DFT results

tetragonal YZnAsO (P4/nmm, #129); r2SCAN+rVV10; net magnetic moment μ: 0.0 μ_B/atom
B2AsP (Cmmm), (001) surface; DFT (r2SCAN); surface energy per unit area: 1.3 J m⁻²
hexagonal Sc₃Sn (P6₃/mmc, #194); DFT (r2SCAN); calculated electronic band gap: 0.0 eV
rhombohedral CaCeAlGeO₆ (R3, #146); r2SCAN+U; ΔHf: -3.1 eV atom⁻¹
triclinic In₁₃Ge₂B₂As₁₅S₆₄ (P1, #1); hybrid DFT (HSE06); calculated electronic band gap: 2.0 eV
Zr2BeB3 (R-3); DFT (r2SCAN); net magnetic moment μ: 0.0 μ_B/atom
garnet-type Cd₃Ga₂Ge₃O₁₂; hybrid DFT (HSE06); calculated electronic band gap: 3.7 eV
GaAl3Ge2SbAs3 (R3m); DFT (r2SCAN); bulk modulus K: 68 GPa